{"compound": "Hf3Ru4Zn", "space_group": "R-3m", "method": "HSE06", "mean atomic volume [Å³ per atom]": 15.9}
{"compound": "monoclinic ordered Zr0.5Ti1.5Pt2InSb", "space_group": "C2", "method": "HSE06", "mean atomic volume [Å³ per atom]": 20.1}
{"compound": "CaPbSeO6", "space_group": "P312", "method": "SevenNet-l3i5 (machine-learned potential)", "mean atomic volume [Å³ per atom]": 13.9}
{"compound": "AlBiO3", "space_group": "C2/m", "system": "+2% biaxial strain in the (001) plane", "method": "PBEsol", "mean atomic volume [Å³ per atom]": 12.3}
{"compound": "tetragonal CaZnBiSb", "space_group": "I4/mmm", "system": "(100) in-plane biaxial strain of +1%", "method": "PBEsol", "mean atomic volume [Å³ per atom]": 25.8}
{"compound": "tetragonal La2ZrN2Se2", "space_group": "I4/mmm", "method": "PET-OMat-S+D3(BJ) (machine-learned potential)", "mean atomic volume [Å³ per atom]": 19.8}
{"compound": "tetragonal WMn2Ge", "space_group": "P4/mmm", "system": "(001) in-plane biaxial strain of +0.75%", "method": "PBEsol", "mean atomic volume [Å³ per atom]": 12.5}
{"compound": "rhombohedral V4N3", "space_group": "R-3m", "method": "PBEsol", "mean atomic volume [Å³ per atom]": 9.3}